Simulation summary

WMo3S6Se2 [P3m1], neutral vacant molybdenum site (Vac_Mo) (site 3 of 3), 36-atom cell by PBE+D3(BJ) (remark: doubtful) => total magnetic moment per cell 0.106 μB, largest atomic spin magnetic moment 0.019 μB
rock-salt HfC, (001) slab, 14.0 Å film by MACE-MPA-0 (machine-learned potential) => E_surf 2.01 J/m^2 [observed: HfC (phase not stated): mean surface energy 1.825 J/m² (1773 K, multiphase equilibrium)]
ZrTiSn2 [Pmn21], (100) slab, 6.3 Å film by DFT-PBEsol => vacuum work function 3.99 eV
LiSi2N3 [Cmc21], (110) slab, 9.2 Å film by HSE06@PBE => VBM depth below vacuum 6.42 eV
In2TeSe [R3m], isolated sheet, 2 layers by r2SCAN+D3(BJ) (remark: doubtful) => VBM depth below vacuum 5.29 eV
chalcopyrite AgAlS2, (110) slab, 6.0 Å film by SevenNet-l3i5+D3(BJ) (machine-learned potential) => E_surf 0.71 J/m^2
GeSi3O8 [Cmmm], neutral vacant oxygen site (Vac_O) (site 3 of 3), 24-atom cell, from the pure elements by SevenNet-0 (machine-learned potential) => energy of formation 6.86 eV
Ta3AlSi2C5 [Cm] by RPBE => enthalpy of formation 0.09 eV atom⁻¹
In2AlP2Sb [I4mm] by DFT-PBE => D(E) averaged from about 0.2 eV below to about 0.2 eV above EF 0.345 states/eV per atom
SrHBr [P4/nmm] by DFT-PBE => hole effective mass mh* harmonically averaged over directions 0.766 m_0
TeSe5 [P1], neutral native selenium interstitial (Se_i), 30-atom cell, Te-rich by revPBE+D3(BJ) (remark: doubtful: it includes the strain energy of another functional's geometry) => energy of formation 0.22 eV
W3MoSi8 [P2/m], neutral vacant tungsten site (Vac_W) (site 2 of 2), 24-atom cell by DFT (LDA) => D(E) averaged from about 0.4 eV below to about 0.4 eV above EF 0.117 states/eV per atom